First-principles data

Within r2SCAN meta-GGA, orthorhombic NbNi4In (space group Cmcm, No. 63) is found to have a states at the Fermi level per eV per atom of its element (Nb 4d) of 0.27, a states at the Fermi level per eV per atom of its element (Ni 3d) of 0.22, a states at the Fermi level per eV per atom of its element (In 5s) of 0.020 and a states at the Fermi level per eV per atom of its element (In 5p) of 0.26.